DFT results

We ran HSE06 hybrid DFT on Ca2RuH6 (space group Fm-3m) and found that its volume is 10.3 Å³/atom.
We ran HSE06 hybrid DFT on NaLiCa2Tl2Sn2 (space group P-4m2) and found that its volume is 26.9 Å³/atom.
We ran DFT (PBEsol) on Ni5Co2Fe5 (space group No. 12) and found that its volume is 10.7 Å³/atom.
When Au5Y3 (space group No. 189) is calculated with PET-OMat-S (machine-learned potential), the volume is 22.5 Å³/atom.